Calculated properties

r2SCAN+rVV10 predicts that the band of the Si-O stretch of OH bonded to Si (mixed with the bend of OH bonded to Si; motion of the slab's own bonds; 6 modes per cell) at the reacting site before the step O-H* + SiMe3(OEt) → O-SiMe2(OEt)* + CH4 on low-cristobalite SiO2(101) (single-silanol coverage: 4.9 nm⁻²) (cell covering 1.6 square nanometres) has a d_avg of the bonds involved in the stretching mode of 1.630 angstrom, a Cartesian IFC between the bonded atoms in the bond direction of 26.3 eV/Å² and a weight of the assigned motion in the band of 54 %.